Calculated properties

With optPBE-vdW, we obtain for AlAu2Mg (I4/mmm, #139) a V/N of 17.3 Å³ per atom.

With AM05, we obtain for a (010)-oriented surface of CGe3 (Imm2, #44) (11.8 Å film) (remark: doubtful) an electronic DOS in a window of about ±0.2 eV centered on the Fermi energy of 0.365 states/eV per atom.

Calculations on Nb_Mo (q = 0) in Mo2NbW5 (I4/mmm, #139) (32-atom cell, from the pure elements) with MACE-MPA-0 (machine-learned potential) yield a ΔE_f of -0.16 eV.

Calculations on Sn_Zn (q = 0) in Ca2SnZn (P4/mmm, #123) (32-atom cell) with rev-vdW-DF2 yield an electronic DOS in a window of about ±0.4 eV centered on the Fermi energy of 0.453 states/eV per atom.

Calculations on a (100)-oriented surface of Ag2In3 (C2/m, #12) (9.0 Å film) with DFT (r2SCAN) yield a surface energy per unit area of 0.39 J/m2.

With HISS, we obtain for a (101)-oriented surface of Ni2Si2Sr (I4/mmm, #139) (7.5 Å film) a calculated band gap of 0.00 eV.

With DFT (r2SCAN), we obtain for Va_S (q = 0) (site 5 of 6) in S6SeZn7 (Cm, #8) (28-atom cell, from the pure elements) a ΔE_f of 4.11 eV.

With GAM, we obtain for Al4As5GaInSb (Cm, #8) a V/N of 26.3 Å³ per atom.